Q: What does HSE06 ΔSCF on r2SCAN geometries give for the O atom (of those within 4 Å) whose 1s level changes most at interstitial H (charge -1) in a-InGaZnO (In:Ga:Zn = 1:3:6) (remark: not checked against measurements; a learned potential made the glass; without the cell's charged background, about 0.2 eV higher per unit of positive charge; some sites include a lasting rearrangement of the glass; most sites probably have a lower form)?
A: The mean O 1s core-level binding-energy shift over 16 sites (relative to the O mean in the defect-free film) is -0.19 eV, the lowest O 1s core-level shift among 16 sites, relative to the mean O 1s binding energy of the defect-free film is -0.94 eV, the O 1s core-level binding energy shift relative to the O average in the defect-free film (maximum over 16 sites) is 0.80 eV, the mean O 1s binding-energy shift of the 3 sites coordinated by 2 Ga and 1 Zn, referenced to the mean for O in the defect-free film is 0.07 eV, the mean O 1s binding-energy shift of the 5 sites coordinated by 1 Ga and 2 Zn, referenced to the mean for O in the defect-free film is -0.48 eV and the mean O 1s binding-energy shift of the 3 sites coordinated by 1 Ga and 3 Zn, referenced to the mean for O in the defect-free film is 0.15 eV.

Task: estimate the HSE06 ΔSCF on r2SCAN geometries result for the C_Si–Mg_Si complex in quartz (silicon(IV) oxide) (space group P3221, no. 154) (charge -2, atom: O with 1 C at 1.28 Å and 1 Mg at 1.93 Å, 1.3 Å from the defect) (remark: such values missed their lab check).
Answer: O 1s XPS chemical shift relative to the defect-free host -3.18 eV

Task: estimate the r2SCAN ΔSCF result for an O atom (of a hydroxyl; neighbours Ga at 1.83 Å (which has 4 O), Ga at 1.93 Å (5 O); H at 1.019 Å; 1.02 Å from the defect) at interstitial H (charge -1; as a hydroxyl; nearest metals Ga at 2.2 Å, Ga at 2.7 Å, Ga at 3.0 Å, Ga at 3.2 Å and Ga at 3.3 Å) in glassy Ga2O3 (remark: a learned potential made the glass; metals trap two of the electrons, and in HSE06 such forms are almost never as stable as charge +1; includes a lasting rearrangement of the glass; without the cell's charged background, about 0.2 eV higher per unit of positive charge).
Answer: ΔE_B(O 1s) with respect to the pristine-film O average 0.78 eV

Task: estimate the HSE06 ΔSCF on r2SCAN geometries result for an O atom (neighbours Ga at 1.89 Å (which has 4 O), Zn at 1.99 Å (4 O), Zn at 2.02 Å (4 O), Ga at 2.08 Å (5 O)) in amorphous InGaZnO4 cooled from the melt at 270 K/ps (sample 8, generated by quenching, no defect introduced) (remark: not checked against measurements; a learned potential made the glass).
Answer: ΔE_B(O 1s) with respect to the pristine-film O average 0.40 eV

Q: What does RPBE ΔSCF on r2SCAN+rVV10 geometries give for an O atom (bonded to C, and to Cu of the surface) of intact adsorbed MeCHO on bare Cu(111) (coverage 1.14 per nm²) (remark: not checked against measurements)?
A: The core-level O 1s binding-energy shift (relative to O bonded to C in gaseous MeCHO, after adding the adsorbate-free surface's work function) is -2.15 eV.

Q: What does HSE06 ΔSCF give for an O atom (bonded to 2 Si at 1.62 to 1.64 Å with an angle of 124°; 6.2 Å into the amorphous SiO2 from the interface) in a stack of a-La2O3/a-SiO2 stack (remark: atoms' shifts narrowly missed their lab check; one small model of the interface; includes this model's interface dipole)?
A: The ΔE_B(O 1s) referenced to the average line position inside the a-La2O3 layer is 4.15 eV.

Q: What does r2SCAN ΔSCF on HSE06 geometries give for an O atom (bonded to 2 Al at 1.81 to 1.90 Å and 1 Ga at 1.87 Å; 2.7 Å from the defect's centre; 0.8 Å into the amorphous Al2O3 from the interface at the Ga face (0001) of GaN) at an O vacancy (charge 0; 0.8 Å into the amorphous Al2O3 from the interface at the Ga face (0001) of GaN) in a stack of Al2O3 on (0001) GaN (remark: atoms' shifts narrowly missed their lab check; one small model of the interface; the glass has partly ordered)?
A: The O 1s binding energy shift relative to the average inside the defect-free amorphous Al2O3 is -0.86 eV.

Task: estimate the r2SCAN ΔSCF on r2SCAN+rVV10 geometries result for an O atom (bonded to 2 O, and to Ti of the surface) of intact adsorbed O3 on TiN(111) with a mixed O/OH termination (O:OH = 2:1) filling all sites of the next N layer (1.08 nm⁻² coverage) (remark: not checked against measurements; an idealized termination; at best metastable, as a reacted form is lower; a bond of the surface opens).
Answer: core-level O 1s binding-energy shift (relative to O bonded to 2 O in gaseous O3, after adding the adsorbate-free surface's work function) -9.75 eV, initial-state part of the O 1s shift (relative to O bonded to 2 O in gaseous O3, after adding the adsorbate-free surface's work function) -4.66 eV and final-state (screening) part of the O 1s shift (relative to O bonded to 2 O in gaseous O3, after adding the adsorbate-free surface's work function) -5.09 eV

Q: What does LAK ΔSCF on r2SCAN geometries give for an O atom (neighbours In at 2.08 Å (which has 5 O), In at 2.08 Å (5 O), In at 2.13 Å (6 O)) in amorphous indium gallium oxide with an atomic In:Ga ratio of 3:1 (sample 2, generated by quenching, no defect introduced) (remark: not checked against measurements; a learned potential made the glass)?
A: The ΔE_B(O 1s) with respect to the pristine-film O average is 0.01 eV.

Task: estimate the PBEsol ΔSCF on r2SCAN+rVV10 geometries result for an O atom (bonded to C, and to 2 W of the surface) of intact adsorbed MeCHO on clean (110) surface of tungsten (0.88 nm⁻² coverage) (remark: not checked against measurements).
Answer: core-level O 1s binding-energy shift (relative to O bonded to C in gaseous MeCHO, after adding the adsorbate-free surface's work function) -1.96 eV

Q: What does r2SCAN ΔSCF on HSE06 geometries give for an O atom (bonded to 3 Hf at 2.04 to 2.12 Å; 5.7 Å into the orthorhombic HfO2 from the interface) in a stack of o-phase HfO2(100) on an amorphous SiO2 layer (remark: atoms' shifts narrowly missed their lab check; one small model of the interface)?
A: The O 1s binding energy shift with respect to the average peak position within the orthorhombic HfO2 is -0.07 eV.

Q: What does r2SCAN ΔSCF on HSE06 geometries give for an O atom (bonded to 2 Si at 1.62 Å with an angle of 132°; 3.8 Å from the defect's centre; 3.0 Å into the amorphous SiO2 from the interface) at a Si dangling bond (backed by three Si, a model of the Pb1 centre) with added Cl (charge 0; at the interface) in a stack of (001)Si/SiO2 structure (remark: atoms' shifts narrowly missed their lab check; one small model of the interface)?
A: The ΔBE (O 1s, same atom, with defect minus without) is -0.14 eV.

Task: estimate the PBEsol ΔSCF on r2SCAN geometries result for the point defect Cl_O in alpha-aluminum(III) oxide (space group R-3c, no. 167) (charge +1, atom: O with 4 Al at 1.77 to 2.05 Å, 3.9 Å from the defect) (remark: such values missed their lab check).
Answer: O 1s XPS chemical shift relative to the defect-free host 0.69 eV

Q: What does HSE06 ΔSCF on r2SCAN+rVV10 geometries give for an O atom (bonded to C, and to Si of the surface) of intact adsorbed butanal on non-crystalline Si3N4 functionalized with NH2 at 4.3 groups/nm² and NH at 4.3 groups/nm² (0.86 nm⁻² coverage) (remark: not checked against measurements; one small patch, and a learned potential made the glass; the surface is metastable, as it has a lower form; at best metastable, as a reacted form is lower)?
A: The core-level O 1s binding-energy shift (relative to O bonded to C in gaseous butanal) is -3.11 eV.

Q: What does r2SCAN ΔSCF give for an O atom (of a hydroxyl; neighbours In at 2.18 Å (which has 5 O), In at 2.20 Å (6 O), In at 2.25 Å (5 O); H at 0.972 Å; 0.97 Å from the defect) at interstitial H (charge +1; as a hydroxyl; nearest metals In at 2.6 Å, In at 2.6 Å, In at 2.7 Å, In at 3.1 Å and In at 3.3 Å) in amorphous In2O3 (remark: a learned potential made the glass; without the cell's charged background, about 0.2 eV higher per unit of positive charge)?
A: The ΔE_B(O 1s) with respect to the pristine-film O average is 2.10 eV.

Task: estimate the r2SCAN ΔSCF on r2SCAN+rVV10 geometries result for an O atom (bonded to C, and to Hf of the surface) of intact adsorbed tBuCOOH on amorphous HfO2 with 6.7 OH per nm² (coverage 0.84 per nm²) (remark: not checked against measurements; one small patch, and a learned potential made the glass; at best metastable, as a reacted form is lower).
Answer: core-level O 1s binding-energy shift (relative to O bonded to C in gaseous tBuCOOH) -0.75 eV, initial-state part of the O 1s shift (relative to O bonded to C in gaseous tBuCOOH) 0.72 eV and final-state (screening) part of the O 1s shift (relative to O bonded to C in gaseous tBuCOOH) -1.47 eV